Task: estimate the DFT-r2SCAN result for Y2B3C2 (Cmmm) (face: (0 1 0)).
Answer: (010) surface energy (lowest-energy termination) 1.63 J m-2

Q: What does DFT-r2SCAN give for the (11-20) surface of PrPt5 (P6/mmm)?
A: The surface energy per unit area is 1.7 J m-2.